Calculated properties

At the HSEsol level, NbRu₂Zn [#225] (fixed WRu₂Zn cell) shows an average DOS within approximately ±0.2 eV of the Fermi level of 0.604 states/eV per atom, a mean Fermi speed of 4.724 10⁵ m/s, a modulus of rigidity (Hill average) of 113.4 GPa, a Young's modulus E in the Hill approximation of 301.7 GPa, a single-crystal elastic constant C11 of 410.6 GPa and a single-crystal elastic constant C12 of 238.3 GPa. According to DFT-HSE06, NaAgI₆ [#2] ((001) plane strained biaxially by -0.75%) has a mean atomic volume of 46 A^3/atom.